DFT results

CoGaAl2 [No. 63], (010) biaxial strain, ε = -1% by HSE06 -> theoretical band gap 0.00 eV
YSc5SiSe3S2 [No. 8] by r²SCAN -> theoretical band gap 0.00 eV
Ga6Al2Se5S3 [P3m1], at 1 GPa by CAM-B3LYP -> theoretical band gap 4.40 eV
Pb4Cu4TeSSe4 [P-1], on the lattice of Ba4Cu4TeSSe4 by TM -> theoretical band gap 0.00 eV
SnPd2Te3Se3 [P3m1] by LDA -> theoretical band gap 0.00 eV
TaTi2O6 [No. 162], P-31m-type order, 67% pairs of dissimilar atoms by HSE06 -> theoretical band gap 0.00 eV
Y2MgAl [P4/mmm] by LDA -> theoretical band gap 0.00 eV
KCaHgSb [No. 215], keeping the KBaHgSb lattice by DD-r2SCANH -> theoretical band gap 1.46 eV
UNi4Al [No. 216], (001) biaxial strain, ε = +3% by HSE06 -> theoretical band gap 0.00 eV
Mg2Zn6SeSTe6 [Cm], on the lattice of Cd2Zn6SeSTe6 by HSE06 -> theoretical band gap 2.13 eV
Sr2MgPd4Sb3 [No. 115], (100) biaxial strain, ε = +2.4% by LDA -> theoretical band gap 0.00 eV
Rh5GaP [No. 123] by r²SCAN -> theoretical band gap 0.00 eV
MgSnAs2O8 [C2/m] by DD-PBE0 -> theoretical band gap 4.86 eV
body-centered cubic Sn by AM05 -> theoretical band gap 0.00 eV [lab value: Sn (α): band gap 0.0 eV (300 K, direct)]
In3GaPAs3 [No. 156], (0001) biaxial strain, ε = -0.75% by HSE06 -> theoretical band gap 0.62 eV
ZrGeO4 [No. 125] by rev-vdW-DF2 -> theoretical band gap 3.53 eV